According to DFT (r2SCAN), Ca3Ni2Zn2As4 (calcium nickel zinc arsenide) (P-3m1, No. 164) has a net moment of 0.05 μB/atom.
According to r2SCAN+rVV10, C12H16Br2N4NiO4 (P21/c) has a net moment of 0.05 μB/atom.
According to r2SCAN+rVV10, Rb2Np2PuTe6 (rubidium neptunium plutonium telluride) (C2/m, No. 12) has a net moment of 1.09 μB/atom.
At the DFT (r2SCAN) level, Lu2Mn12P7 (lutetium manganese phosphide) (P-6, No. 174) shows a net moment of 0.00 μB/atom.
At the DFT (r2SCAN) level, CuMn10N8 (copper manganese nitride) (C2/m, No. 12) shows a net moment of 0.00 μB/atom.
At the DFT (r2SCAN) level, the Sc-V-Co compound ScVCo (Imma, No. 74) shows a net moment of 0.18 μB/atom.
According to r2SCAN+U, CsGeVF6 (P1, No. 1) has a net moment of 0.22 μB/atom.
At the DFT (r2SCAN) level, the V-Ni-Rh compound V3Ni2Rh3 (Immm, No. 71) shows a net moment of 0.00 μB/atom.
At the DFT (r2SCAN) level, Zr4CoCuP2 (zirconium cobalt copper phosphide) (Pm, No. 6) shows a net moment of 0.00 μB/atom.
According to r2SCAN+U, SrCuRuO6 (C2) has a net moment of 0.11 μB/atom.
At the DFT (r2SCAN) level, the Nb-V-Mn-Ni compound NbVMnNi9 (R3m, No. 160) shows a net moment of 0.43 μB/atom.
At the DFT (r2SCAN) level, AgMn4Se8 (silver manganese selenide) (F-43m, No. 216) shows a net moment of 1.00 μB/atom.